Simulation summary

Q: What does RPBE ΔSCF on r2SCAN+rVV10 geometries give for a C atom (bonded to 2 H and 2 C; one of 2 alike) of intact adsorbed BuOH on Mo(110)-(2×1) with 0.5 ML of O in threefold hollow sites (coverage 0.89 per nm²) (remark: its lab check passed, but had no case like this; the hole is probably overscreened in this small cell)?
A: The core-level C 1s binding energy (from the Fermi level, calibrated to one measured line) is 285.28 eV.

Task: estimate the HSEsol result for the point defect Ga_{Ge} in rutile germanium oxide in P4_2/mnm, tetragonal (in its lowest form at each charge) (remark: not checked against measurements).
Answer: relaxation volume (charge -1, Fermi level at the valence band top) 3.0 Å³, relaxation volume (charge -1, Fermi level at the conduction band bottom) -5.3 Å³, slope of the formation energy with tensile biaxial strain in the (001) plane (charge -1, Fermi level at the valence band top) -60 meV/% and slope of the formation energy with tensile strain under uniaxial stress along [100] (charge -1, Fermi level at the valence band top) -16 meV/%

Task: estimate the r²SCAN result for polar orthorhombic HfO2 whose cation sites are 6.25% Al and 6.25% Sc, with 3.12% of the O sites vacant to compensate (stress-free, one quasi-random Hf28Al2Sc2O62 cell, uniform polarization reversal with the polar and spacer layers swapping roles) (remark: the same calculation in r2SCAN+rVV10 missed its lab check; real films switch at far lower fields).
Answer: intrinsic coercive field from the path's steepest slope (forward) 12.9 MV/cm and intrinsic coercive field from the path's steepest slope (backward) 5.4 MV/cm

Task: estimate the r2SCAN + Boltzmann transport with a constant mean free path result for GaLi2Pt in F-43m, cubic (r2SCAN structure) (remark: not checked against measurements).
Answer: transverse orbital magnetoresistance Δρ/ρ (averaged over three axes, with field times mean free path at 100 T nm) 0.35 %, transverse orbital magnetoresistance Δρ/ρ (averaged over three axes, with field times mean free path at 1000 T nm) 16 %, longitudinal orbital magnetoresistance Δρ/ρ (averaged over three axes, with field times mean free path at 100 T nm) 0.21 % and longitudinal orbital magnetoresistance Δρ/ρ (averaged over three axes, with field times mean free path at 1000 T nm) 7.1 %

Task: estimate the optB88-vdW//r2SCAN+rVV10 result for trichloro(propyl)silane adsorbed on amorphous SiO2 film surface with an areal OH density of 4.1/nm² (1.45 nm² cell) (remark: not checked against measurements; one patch of a glass that a learned potential made; the slab has a lower form).
Answer: molecular adsorption energy (negative if bound) -1.09 eV

Task: estimate the r2SCAN+rVV10 result for an O dangling bond (backed by one Si) near the interface of SiO2 on Si0.75Ge0.25(001) strained to Si (5.3 Å into the amorphous SiO2 from interface 1, total charge 0, reaction: O-H + H′2 → O-H′ + HH′) (remark: one path at one site in one model; the products have a lower arrangement; the same calculation in HSE06 missed its lab check).
Answer: reverse barrier 2.80 eV

Q: What does optB88-vdW//rev-vdW-DF2 give for SiHI2 adsorbed at the Si-terminated (011) face of MnP-structured RhSi, with axes b < a < c (remark: the same calculation in rev-vdW-DF2 missed its lab check; some starts fell apart, so it may be short-lived)?
A: The formation energy (against HI(g), SiH4(g) and H2(g)) is -3.19 eV.

Task: estimate the HSE06-D3//r2SCAN+rVV10 result for XeF2(ads) on bare α-phase Al2O3(0001) (coverage 0.73 per nm², reacted: split into Xe (on Al) and 2 × F (on Al), 2 Xe-F bonds opened) (remark: not checked against measurements; other products may be lower).
Answer: reactive adsorption energy from the gas (negative if exothermic) -3.32 eV